Computed values

| Compound | Space group | System | Functional | Remark | Result |
|---|---|---|---|---|---|
| Pb4S3Se | P4/mmm | - | DFT (r2SCAN) | without LO-TO splitting | highest Γ-point phonon frequency 209 cm-1 |
| ordered Hf0.5Zr0.25Ti0.25N | Cmmm | - | DFT-PBEsol | - | B_0 283 GPa |
| BeMgSe2 | P-4m2 | - | r2SCAN+D4 | - | min. optical phonon freq. at Γ (imag. as negative) 107.6 cm-1; direction-averaged optical dielectric constant 4.930; direction-averaged n(0) 2.220; optical birefringence (extraordinary minus ordinary) -0.009 |
| MgZn2SbAs | C2/m | - | DFT (LDA) | - | mean density of states in a window of roughly ±0.4 eV centred on E_F 0.153 states/eV per atom |
| Y2Sc6N | Fm-3m | - | DFT-PBEsol | - | mean density of states in a window of roughly ±0.2 eV centred on E_F 1.627 states/eV per atom; Voigt–Reuss–Hill shear modulus 13.61 GPa; Hill-averaged Young's modulus 37.30 GPa; elastic stiffness c11 54.02 GPa; elastic stiffness c12 45.05 GPa; elastic stiffness c44 27.38 GPa |
| CaZn2GaSi | I4mm | on the lattice of SrZn2GaSi | DFT-PBEsol | without LO-TO splitting | highest Γ-point phonon frequency 332 cm-1 |
| MgZrCu4 | F-43m | - | PET-OMat-S (machine-learned potential) | - | formation energy -0.15 eV/atom |
| Hf2ZrNi | P4/mmm | - | SevenNet-0 (machine-learned potential) | - | B_0 103 GPa |